crystal  space group  theory  remark  result
Pd-Au-Sn compound PdAuSn4  P4/mmm, No. 123  r2SCAN meta-GGA  -  density of states within about 0.2 eV of the Fermi level 0.373 states/eV per atom
LiNa3B4C4  P-6m2, No. 187  AM05  doubtful: the gap is so narrow that the bands may be crossed or inverted  calculated smallest direct gap 0.848 eV
Nb2FeTeS5  Cm, No. 8  HSE06 hybrid DFT  doubtful: it includes the strain energy of another functional's geometry  formation energy -0.81 eV per atom
Sc6Bi2SbTe3  C2/m  DFT (PBEsol)  -  volume 25.1 Å³ per atom
Ta-W-Pt compound TaW2Pt  Fm-3m, No. 225  r2SCAN meta-GGA  -  volume 16.3 Å³ per atom
Y-Ru-Al-Bi compound YRu3AlBi  P-6m2, No. 187  vdW-DF-C09  -  calculated band gap 0.00 eV
EuLi4P3 (europium lithium phosphide)  P4/mmm, No. 123  r2SCAN meta-GGA  -  lowest optical phonon at the zone centre (negative if imaginary) 90.33 cm⁻¹
VIrSi (vanadium iridium silicide)  P-62m, No. 189  r2SCAN meta-GGA  -  net magnetic moment 0.60 μB per atom
Ag2SnTiTe4 (silver tin titanium telluride)  Fmm2, No. 42  PET-OMat-S (machine-learned potential)  -  formation energy -0.28 eV per atom
Nb-Ru-Al compound NbRu5Al4  P4/mmm, No. 123  PET-OMat-S (machine-learned potential)  -  shear modulus (Hill average) 99.89 GPa; Young's modulus (Hill average) 256.9 GPa; elastic constant C11 318.2 GPa; elastic constant C12 142.9 GPa; elastic constant C13 137.4 GPa; elastic constant C33 328.9 GPa
HSF  P2_12_12_1, No. 19  PBEsol+D3(BJ)  -  calculated smallest direct gap 2.472 eV
Pb4GeSe2Te3  I4mm, No. 107  r²SCAN+rVV10  -  formation energy -0.43 eV per atom